First-principles data

crystal; space group; case; method; result
Ca2SnGeF8; P4mm; -; vdW-DF-C09; conduction-band effective mass 0.73 m0
trigonal MoSeTe; #164; +1% (0001) biaxial strain; PBE+D3(BJ); ε_zz (z normal to the (0001) plane) -0.420 %